DFT results

| Formula | Case | Functional | Remark | Result |
|---|---|---|---|---|
| Mo(N(CH3)2)3 adsorbed on Mo/N-terminated β-Mo2N(001) | - | r²SCAN+rVV10//rev-vdW-DF2 | the same calculation in rev-vdW-DF2 missed its lab check | formation energy w.r.t. Mo(s) + CH₄(g) + NH₃(g) + H₂(g) 3.32 eV |
| an interstitial O2 molecule in amorphous In-Ga-Zn oxide (In:Ga:Zn = 4:1:1) | at a site beside a void where it rests at charge 0 as a triplet O2 molecule, with O bonded to no metal, and O bonded to In at 2.59 Å, Fermi level at the conduction band minimum, against O2 gas | r2SCAN meta-GGA | a learned potential made the glass; not checked against measurements, and a related check on crystals missed; without dispersion; one site in one model | formation energy in charge state 0 0.48 eV; formation energy in charge state -1 -0.01 eV; formation energy in charge state -2 -0.04 eV |
| TaNCl4 adsorbed on N-terminated ε-TaN(10-11) | - | rev-vdW-DF2 | this method missed its lab check; some starts fell apart, so it may be short-lived | formation energy w.r.t. Ta(s) + HCl(g) + NH₃(g) + H₂(g) -7.15 eV |
| CH₃C(CH₂)(CH₃)NH₂ on Cu(111) | - | RPBE//rev-vdW-DF2 | the same calculation in rev-vdW-DF2 missed its lab check | E_f [CH₄(g)/NH₃(g)/H₂(g) reference] 4.54 eV |
| Rh(C₂H₅)F₅ on Rh(111) | - | rev-vdW-DF2 | this method missed its lab check; some starts fell apart, so it may be short-lived | formation energy w.r.t. Rh(s) + CH₄(g) + HF(g) + H₂(g) 3.25 eV |
| CH3CHC(O)CHCCC adsorbed on Ir(211) | - | r²SCAN+rVV10//rev-vdW-DF2 | the same calculation in rev-vdW-DF2 missed its lab check | E_f [CH₄(g)/H₂O(g)/H₂(g) reference] 7.46 eV |
| interstitial O in a non-crystalline In-Ga-Zn mixed oxide (In:Ga:Zn = 1:4:1 by moles of metal) | at a site where it rests at charge 0 as a peroxide ion, with O bonded to In at 2.17 Å, In at 2.23 Å, and O bonded to Ga at 1.93 Å, Ga at 2.02 Å, Fermi level at the conduction band minimum, against ½O2 | HSE06 hybrid DFT | a learned potential made the glass; not checked against measurements, and a related check on crystals missed; a single hole may be bound too weakly; one site in one model | formation energy in charge state -1 0.18 eV |
| F on O's site in amorphous In-Ga-Zn oxide (In:Ga:Zn = 5:1:6) | at an O site originally bonded to Ga at 1.84 Å, In at 2.06 Å, In at 2.16 Å, Fermi level at the conduction band minimum, against ½F2 and ½O2 | r2SCAN meta-GGA | a learned potential made the glass; not checked against measurements; one site in one model; includes a lasting rearrangement of the glass | formation energy in charge state +1 -1.20 eV |
| CCHCH₂CHCCH₂CH₂CHO on Ru(0001) | - | r²SCAN+rVV10//rev-vdW-DF2 | the same calculation in rev-vdW-DF2 missed its lab check | E_f [CH₄(g)/H₂O(g)/H₂(g) reference] 7.20 eV |
| two H trapped at one O vacancy in amorphous In–Ga–Zn–O with an In:Ga:Zn cation ratio of 1:2:1 | site mean, EF set to the CBM, μ values = ½E(O₂) and ½E(H₂) | DD-PBE0 | a learned potential made the glass; not checked against measurements | formation energy in charge state +2 3.61 eV; formation energy in charge state 0 3.77 eV |
| P2/t-MoSi₂(112) (Si-terminated) | - | optB88-vdW//rev-vdW-DF2 | the same calculation in rev-vdW-DF2 missed its lab check; the surface itself rearranges | formation energy referenced to gas-phase PH₃ and H₂ -1.93 eV |
| interstitial F in amorphous In-Zn oxide (In:Zn = 1:2) | at a site where it rests at charge -1 as a fluoride ion, with F bonded to Zn at 2.08 Å, Zn at 2.26 Å, Zn at 2.29 Å, Zn at 2.31 Å, Fermi level at the conduction band minimum, against ½F2 | HSE06 (relaxed in HSE06) | a learned potential made the glass; not checked against measurements; one site in one model | formation energy in charge state -1 -2.71 eV |
| H interstitial near Si₃N₄ on both polar faces of Al₀.₂₅Ga₀.₇₅N | 1.4 Å into the amorphous Si3N4 from interface 1, the metal face, (0001), of Al0.25Ga0.75N against Si3N4, bonded to 1 N at charge +1, bonded to 1 Si at charge -1, Fermi level at the VBM of Al0.25Ga0.75N, against H2 molecules | HSE06 hybrid DFT | one site in one model; the defect moves or rebonds away from this site; not checked against measurements | defect formation energy in charge state -1 3.34 eV |
| substitutional N at the O site in low-density amorphous InGaZnO₄ (ρ = 4.75 g/cm³) | O site originally coordinated by Ga (1.82 Å) and two In (2.15, 2.16 Å), EF at the CBM, referenced to ½N₂ and ½O₂ | HISS | a learned potential made the glass; not checked against measurements, and a related check on crystals missed; one site in one model | formation energy in charge state +1 7.05 eV; formation energy in charge state -1 3.71 eV |
| MoO(OH) on Mo(321) | - | rev-vdW-DF2 | this method missed its lab check | E_f [reference phases: Mo(s), H₂O(g), H₂(g)] -2.82 eV |
| atomic H adsorbed on Co/Si-terminated CoSi(100) precovered with 12.8 Si per nm² | 1.56 nm² cell | r²SCAN+rVV10//rev-vdW-DF2 | the same calculation in rev-vdW-DF2 missed its lab check on clean surfaces; the slab's lower magnetic state isn't used | E_form (ref. H₂(g)) -0.65 eV |
| N on O's site in amorphous Ga-Zn oxide (Ga:Zn = 2:1) | at an O site originally bonded to Ga at 1.85 Å, Ga at 2.03 Å, Zn at 2.12 Å, Zn at 2.15 Å, Fermi level at the conduction band minimum, against ½N2 and ½O2 | HISS | a learned potential made the glass; not checked against measurements, and a related check on crystals missed; one site in one model | formation energy in charge state -1 3.01 eV |
| Ti(CH₃C(CH₂)CH₃)(CH₃)Cl₂ on Al-terminated Al₃Ti(110) | - | r²SCAN+rVV10//rev-vdW-DF2 | the same calculation in rev-vdW-DF2 missed its lab check | formation energy w.r.t. Ti(s) + CH₄(g) + HCl(g) + H₂(g) -0.65 eV |
| Rh(C₂H₅)Cl₂ on the Al/Rh-terminated (110) surface of RhAl | - | r²SCAN+rVV10//rev-vdW-DF2 | the same calculation in rev-vdW-DF2 missed its lab check | formation energy w.r.t. Rh(s) + CH₄(g) + HCl(g) + H₂(g) -0.41 eV |
| interstitial O in a non-crystalline In-Ga-Zn mixed oxide (In:Ga:Zn = 10:1:1 by moles of metal) | at a site where it rests at charge 0 as a peroxide ion, with O bonded to In at 2.12 Å, Ga at 2.15 Å, and O bonded to In at 2.17 Å, In at 2.18 Å, Fermi level at the conduction band minimum, against ½O2 | DD-PBE0 | a learned potential made the glass; not checked against measurements, and a related check on crystals missed; a single hole may be bound too weakly; one site in one model; a lower form of another sort isn't counted | formation energy in charge state -1 0.20 eV |
| F_O defect in a-In-Ga-Zn-O with a cation ratio of In:Ga:Zn = 3:1:2 | O site with O–In bonds of 2.03, 2.05 and 2.08 Å before defect formation, εF at the CBM, μ = ½E(F₂) and ½E(O₂) | r2SCAN meta-GGA | a learned potential made the glass; not checked against measurements; one site in one model; in a larger cell the conduction band may take its electrons | formation energy in charge state -1 1.03 eV |
| BCl on Co(0001) | - | rev-vdW-DF2 | this method missed its lab check | E_f [BH₃(g)/HCl(g)/H₂(g) reference] -2.18 eV |
| F_O defect in a-In-Ga-Zn-O with a cation ratio of In:Ga:Zn = 4:2:3 | O site, host d(O–Zn) = 1.92, 1.99, 2.00 Å and d(O–In) = 2.17 Å, EF = E_CBM, μ = ½E(F₂) and ½E(O₂) | HSE06 (relaxed in HSE06) | a learned potential made the glass; not checked against measurements; one site in one model; the glass itself moved as HSE06 relaxed it | formation energy in charge state +1 -0.65 eV |
| SiH2CH3 adsorbed on Si-terminated Mo3Si(110) | - | RPBE//rev-vdW-DF2 | the same calculation in rev-vdW-DF2 missed its lab check | E_f [CH₄(g)/SiH₄(g)/H₂(g) reference] -0.41 eV |